First-principles data

Crystal	Symmetry	Method	DMFT mass enhancement 1/Z	DMFT electronic specific heat coefficient per formula unit [mJ/(mol K²)]	Instantaneous local moment (DFT+DMFT) [μB]	DMFT persistent local moment [μB]	Energy gap from paramagnetic DMFT [eV]
Ba2IrN2	I4/mmm	r²SCAN+DMFT at 600 K, paramagnetic	1.22	15.8	1.27	0.29	0.0